First-principles data

Crystal, System, Method, Remark, BE(Ge 3d5/2) relative to E_vac of the surface prior to adsorption (single-line experimental calibration) [eV], EB(Ge 3d5/2) − EB(substrate Ge 3d5/2) [eV]
clean Ge(100)-p(2×2) with buckled dimers, "surface Ge atom (bonded to 3 Ge, and to Cl of the adsorbate; 0.6 Å below the adsorbate-free surface's top heavy atom) beside intact adsorbed AlMe2Cl, adsorbate coverage of 0.78 per nm²", PBEsol ΔSCF on r²SCAN+rVV10 geometries, "its lab check passed, but had no case like this; a 3p hole stands in for the 3d one; at best metastable, as a reacted form is lower", 34.13, 0.31